* a-MoO$_{3}$ surface (4.1 OH nm⁻²) representing the native oxide of molybdenum, full inhibitor layer of butylphosphonic acid (bound by BuPO3H2 + OH* → PC4H10O3* + H2O), 1.46 nm² supercell, coverage of 3.4 molecules/nm²: r2SCAN+rVV10 (remark: one patch of a glass that a learned potential made; sensitive to the site; some protons have moved) mean d_O-Mo at the adsorbate-surface interface 2.04 Å, mean d_P-Mo at the adsorbate-surface interface 2.72 Å, average Bader charge on each molecule's largest adsorbed fragment -0.40 e, dipole moment change per cell with respect to the uninhibited surface (positive end outward = positive) 0.84 e Å
* bare Mo(110) slab, full inhibitor layer of isopropanol (bound by iPrOH → C3H7O* + ½ H2), 1.54 nm² supercell, coverage of 3.9 molecules/nm²: r2SCAN+rVV10 (remark: the full layer's count is a toss-up) mean d_O-Mo at the adsorbate-surface interface 2.21 Å, average Bader charge on each molecule's largest adsorbed fragment -0.70 e, dipole moment change per cell with respect to the uninhibited surface (positive end outward = positive) 1.82 e Å